Simulation summary

[r2SCAN+rVV10] monoclinic P₇Rb₂Tl in #9: shear modulus of elasticity = 7 GPa, tensile modulus = 17 GPa
[DFT-r2SCAN] orthorhombic O₃SZr₂ in #29: shear modulus of elasticity = 94 GPa, tensile modulus = 242 GPa
[DFT-r2SCAN] Ba2Ru3O9 in I23: shear modulus of elasticity = 53 GPa, tensile modulus = 135 GPa
[DFT-r2SCAN] Li2Zn3O4 in I-43m: shear modulus of elasticity = 43 GPa, tensile modulus = 116 GPa
[DFT-r2SCAN] hexagonal S₂SnTa in #187: shear modulus of elasticity = 33 GPa, tensile modulus = 87 GPa
[DFT-r2SCAN] NiAsTe in P213: shear modulus of elasticity = 58 GPa, tensile modulus = 145 GPa
[r2SCAN+U] rhombohedral CrFeO₃ in #148: shear modulus of elasticity = 103 GPa, tensile modulus = 267 GPa
[DFT-r2SCAN] rhombohedral AsSSc₂ in #166: shear modulus of elasticity = 66 GPa, tensile modulus = 161 GPa
[r2SCAN+rVV10] tetragonal AlAs₂Ga₃Li₂Te₄ in #115: shear modulus of elasticity = 20 GPa, tensile modulus = 51 GPa
[DFT-r2SCAN] orthorhombic LiBO₂ (lithium metaborate) in #29: shear modulus of elasticity = 122 GPa, tensile modulus = 295 GPa
[DFT-PBEsol] rhombohedral C₄Cr₃Re₂ in #160: shear modulus of elasticity = 262 GPa, tensile modulus = 639 GPa
[DFT-r2SCAN] hexagonal Sc₂S₃ (scandium(III) sulfide) in #176: shear modulus of elasticity = 33 GPa, tensile modulus = 81 GPa
[DFT-r2SCAN] hexagonal MgO₃Zn₂ in #186: shear modulus of elasticity = 45 GPa, tensile modulus = 122 GPa
[r2SCAN+rVV10] orthorhombic AsInSi in #44: shear modulus of elasticity = 38 GPa, tensile modulus = 95 GPa
[r2SCAN+rVV10] triclinic Be₇Cd₂Te₁₀Zn in #1: shear modulus of elasticity = 32 GPa, tensile modulus = 80 GPa
[DFT-r2SCAN] orthorhombic AsCdGaS in #31: shear modulus of elasticity = 29 GPa, tensile modulus = 76 GPa